Computed values

Formula & Space group & Case & Functional & Remark & Formation energy of H⁺ at hydrogen's donor level [eV] \\
\hline
K2NiF4-type Ba$_2$ZrO$_4$ & - & H at an interstitial site & derived from HSE06, and from the study of a defect (r²SCAN, against HSE06's band edges) & - & 1.54 \\
orthorhombic CsNaTiO$_3$ & Cmcm & H at an interstitial site & derived from HSE06, and from the study of a defect (r²SCAN, against HSE06's band edges) & - & 2.40 \\
Pb3TiO5 & P21 & interstitial H & derived from HSE06, and from the study of a defect (r²SCAN, against HSE06's band edges) & - & 1.40 \\
rhombohedral BaCa$_6$O(PO$_4$)$_4$ & R-3m & H at an interstitial site & derived from HSE06, and from the study of a defect (r²SCAN, against HSE06's band edges) & - & 1.75 \\
orthorhombic SrZn$_2$O$_3$ & Immm & H at an interstitial site & derived from HSE06, and from the study of a defect (r²SCAN, against HSE06's band edges) & - & 1.64 \\
ν-dysprosium orthoborate & - & H at an interstitial site & derived from HSE06, and from the study of a defect (r²SCAN, against HSE06's band edges) & 4f levels left out & 1.61 \\
cubic ZnSc$_2$O$_4$ & Fd-3m & H at an interstitial site & derived from HSE06, and from the study of a defect (r²SCAN, against HSE06's band edges) & - & 2.40 \\
gamma-YPS & P2$_1$/c & H at an interstitial site & derived from HSE06, and from the study of a defect (r²SCAN, against HSE06's band edges) & - & 2.19 \\